DFT results

With LAK on r²SCAN geometries, we obtain for a Zn atom (neighbours O at 1.92, 1.94 and 1.95 Å; H at 1.71 Å; nearest metal Zn at 2.92 Å; 1.71 Å from the defect) at interstitial H (charge -1; as H on metal; nearest metals Zn at 1.7 Å, Zn at 1.7 Å, Zn at 1.7 Å, Zn at 3.3 Å and Zn at 3.4 Å) in In-Zn-O in the amorphous phase (In:Zn at. ratio 1:5) (remark: such values missed their lab check; a learned potential made the glass; usually not the lowest form at this charge; the sign means little, as η is near 1) a ⁶⁷Zn NMR quadrupolar coupling parameter C_Q of 21.2 MHz and a quadrupolar asymmetry parameter ηQ of 0.90.